Computed values

[rVV10] YSiTe3 in P-31m, sheet, number of layers: 1: electron affinity (EA) = 4.78 eV
[PBEsol] BaZn2Sb2 in P-3m1, (11-20) surface, 6.8 Å film: electron affinity (EA) = 3.04 eV
[HISS] KTaO3(11-20) surface in R-3, 5.4 Å thick film: electron affinity (EA) = 1.14 eV
[HSE06] CsLiSeO4(110) surface in F-43m, 5.8 Å thick film: electron affinity (EA) = 0.81 eV